Ag3TeSe (space group R-3m)
functional: r2SCAN+rVV10
wavelength (dip in reflectance): 520 nm
reflectance (dip in reflectance): 28 %

Co4Ir (space group I4/m)
functional: DFT (r2SCAN)
wavelength (dip in reflectance): 460 nm
reflectance (dip in reflectance): 58 %

Mn2Zn6Al (space group Fmmm)
functional: DFT (r2SCAN)
largest spin moment within a sphere: 3.48 μB

C14 HfFe2
functional: DFT (r2SCAN)
resistivity times mean free path along worst axis: 23.1 ×10⁻¹⁶ Ω m²
spin polarisation of current: 30 %

ScNiRhCu (space group Pmmm)
functional: DFT (r2SCAN)
quadrupole coupling size (Ni): 9.40 MHz
highest NQR line (Ni): 4.72 MHz
field gradient Vzz (Rh): -8.41 ×10²¹ V/m²
field gradient's asymmetry (Rh): 0.33
field gradient Vzz (Cu): -3.14 ×10²¹ V/m²
field gradient's asymmetry (Cu): 0.97

CaLaFeSnO6 (space group Pc)
functional: r2SCAN+U
gap slope with pressure: 2.1 meV/GPa
calculated gap slope with log volume: -0.36 eV
calculated least direct gap slope with log volume: -0.35 eV
log moment slope with log volume: 0.02
hydrostatic bulk modulus: 171 GPa

NbPd2Au (space group Pmmn)
functional: DFT (r2SCAN)
states at Fermi level with spin-orbit coupling: 0.61 per eV per atom

NbAsSe3 (space group Pnma)
functional: r2SCAN+rVV10
field gradient Vzz (Nb): -3.43 ×10²¹ V/m²
field gradient's asymmetry (Nb): 0.08
quadrupole coupling size (Nb): 26.5 MHz
highest NQR line (Nb): 4.42 MHz
field gradient Vzz (As): -15.9 ×10²¹ V/m²
field gradient's asymmetry (As): 0.02

Dy6FeSb2 (space group P-62m)
functional: r2SCAN+rVV10
absorption of a small sphere in water (400 to 700 nm): 17 μm²/μm³
absorption of a small sphere in water (700 to 1350 nm): 6.9 μm²/μm³

ZrTi3As4 (space group P3m1)
functional: DFT (r2SCAN)
electrons per atom (filled shells, Zr 4d): 3.1
band centre from the Fermi level (filled shells, Zr 4d): -3.05 eV
electrons per atom (filled shells, Ti 3d): 2.9
band centre from the Fermi level (filled shells, Ti 3d): -2.50 eV
electrons per atom (filled shells, As 4s): 1.6
band centre from the Fermi level (filled shells, As 4s): -11.68 eV

Y3NiSn7 (space group Amm2)
functional: DFT (r2SCAN)
volume: 24 Å³ per atom

Sc3Ag2Sn4 (space group C2/m)
functional: DFT (r2SCAN)
bulk modulus: 65 GPa

LaAg5 (space group P6/mmm)
functional: DFT (r2SCAN)
bulk modulus: 84 GPa

Li3DyP2 (space group P-3m1)
functional: r2SCAN shifted to the HSE06 gap
refractive index at 589 nm (across c): 4.07
refractive index at 589 nm (along c): 3.93

K3CaV2O8 (space group C2/m)
functional: r2SCAN shifted to the HSE06 gap
refractive index at long wavelengths: 1.90
electronic permittivity: 3.61
refractive index at 589 nm: 2.05
birefringence at long wavelengths: 0.274
birefringence at 589 nm: 0.532
onset of direct absorption at 1 per μm: 2.61 eV

BaSc2Sn2O (space group P4/mmm), 119Sn Mössbauer spectrum
functional: DFT (r2SCAN)
isomer shift against CaSnO3 or SnO2 (Sn): 1.88 mm/s
quadrupole splitting (Sn): -1.77 mm/s
field gradient Vzz (Sn): 21.4 ×10²¹ V/m²
field gradient's asymmetry (Sn): 0.00